- rocksalt HfN, Mg-on-Hf substitution (Mg$_\text{Hf}$), 1 of 27 replaced: r2SCAN+SOC density of states within about 0.4 eV of the Fermi energy 0.256 states/eV per atom
- CaLaPd$_5$P$_2$ in P4/mmm, no. 123, Zr-on-La substitution (Zr$_\text{La}$), 1 of 4 replaced: r2SCAN-L density of states within about 0.4 eV of the Fermi energy 0.298 states/eV per atom
- CaPd$_2$Sb in Pnma, no. 62: r2SCAN+SOC density of states within about 0.4 eV of the Fermi energy 0.307 states/eV per atom
- Ti3AuC in Pm-3m, neutral C vacancy, 40-atom cell: DFT-PBEsol density of states within about 0.4 eV of the Fermi energy 0.791 states/eV per atom
- Li$_3$Ti$_4$O$_8$ in C2/m, no. 12, Hf-on-Ti substitution (Hf$_\text{Ti}$) (site 1 of 3), dopant: Hf, 25%: MS2 density of states within about 0.4 eV of the Fermi energy 0.253 states/eV per atom
- NiAl3 in Pnma, Sn substituting for Ni, 1 in 8: AM05 density of states within about 0.4 eV of the Fermi energy 0.275 states/eV per atom
- NbSe$_4$ in C2/c, no. 15, Ta-on-Nb substitution (Ta$_\text{Nb}$), 1 of 6 replaced: MVS (remark: doubtful: the cells may differ in a second way, such as a distortion that only some of them made, so their differences needn't come from the stated change) density of states within about 0.4 eV of the Fermi energy 0.193 states/eV per atom
- Mg$_7$CuPb$_4$ in Fd$\bar{3}$m, no. 227, widely separated impurity pair: DFT-HSE06 density of states within about 0.4 eV of the Fermi energy 0.172 states/eV per atom
- Pt$_2$Pd$_9$Cu in P4/mmm, no. 123, neutral Cu antisite on the Pt site (Cu$_\text{Pt}$), supercell size: 48 atoms: DFT-PBEsol density of states within about 0.4 eV of the Fermi energy 1.480 states/eV per atom
- ordered Hf$_2$In$_{0.5}$Ga$_{0.5}$ in P4/mcc, no. 124: HISS density of states within about 0.4 eV of the Fermi energy 0.688 states/eV per atom
- Nb$_7$C$_3$N$_4$ in P$\bar{6}$m2, no. 187: r2SCAN+rVV10 density of states within about 0.4 eV of the Fermi energy 0.440 states/eV per atom
- Sc5S2 in C2/c: vdW-DF3-opt2 density of states within about 0.4 eV of the Fermi energy 1.058 states/eV per atom
- TiZnGa in P$\bar{6}$m2, no. 187, neutral Ga antisite on the Zn site (Ga$_\text{Zn}$), supercell size: 36 atoms: DFT-r2SCAN density of states within about 0.4 eV of the Fermi energy 0.429 states/eV per atom
- BaCa$_2$Zn$_2$Ga$_2$ in R$\bar{3}$m, no. 166, neutral O at an interstitial site (O$_\text{i}$), supercell size: 28 atoms: HSE12 (remark: doubtful: the average over energy may be far from the value at the Fermi level itself, and can even change the other way) density of states within about 0.4 eV of the Fermi energy 0.339 states/eV per atom
- NpOSe in P4/nmm, neutral O vacancy, 24-atom cell: PBEsol+U density of states within about 0.4 eV of the Fermi energy 0.275 states/eV per atom, spin polarization near the Fermi level 58.74 %, total magnetization of the cell 26.1 μ_B, largest single-site spin moment (m$_{max}$) 3.073 μ_B
- PtPd$_4$MgGe in P4/mmm, no. 123: DFT-PBEsol density of states within about 0.4 eV of the Fermi energy 0.720 states/eV per atom
- Sr2Au3Zn4Sn in P-4m2, Ba substituting for Sr, 25% Ba: TM density of states within about 0.4 eV of the Fermi energy 0.467 states/eV per atom
- Ca$_3$Cu$_2$Mn$_2$Sb$_4$ in P$\bar{3}$m1, no. 164, neutral Ca monovacancy (V$_\text{Ca}$) (9-fold site), supercell size: 33 atoms: DFT-HSE06 density of states within about 0.4 eV of the Fermi energy 0.168 states/eV per atom, spin polarization near the Fermi level -6.69 %, total magnetization of the cell 0.435 μ_B, largest single-site spin moment (m$_{max}$) 4.370 μ_B
- La$_3$Pt$_4$Zn$_4$ in C2/m, no. 12, neutral La monovacancy (V$_\text{La}$) (12-fold site), supercell size: 33 atoms: DFT-r2SCAN density of states within about 0.4 eV of the Fermi energy 0.468 states/eV per atom
- B8 AlP, Na-on-Al substitution (Na$_\text{Al}$), 1 of 24 replaced: DFT-HSE06 (remark: doubtful) density of states within about 0.4 eV of the Fermi energy 0.200 states/eV per atom
- BaMnCoP$_2$ in I$\bar{4}$m2, no. 119: DFT-HSE06 density of states within about 0.4 eV of the Fermi energy 0.335 states/eV per atom
- Sr2Ni2As2N in C2/m, Sn substituting for As, 1 in 8: rev-vdW-DF2 density of states within about 0.4 eV of the Fermi energy 0.602 states/eV per atom
- Nb3B4 in C2/m, C substituting for B (3-fold site), 1 in 20: DFT-HSE06 density of states within about 0.4 eV of the Fermi energy 0.262 states/eV per atom
- Y$_2$Pt$_3$AlGe$_4$ in P$\bar{4}$m2, no. 115, Pb-on-Ge substitution (Pb$_\text{Ge}$) (site 3 of 3), 1 of 16 replaced: AM05 density of states within about 0.4 eV of the Fermi energy 0.306 states/eV per atom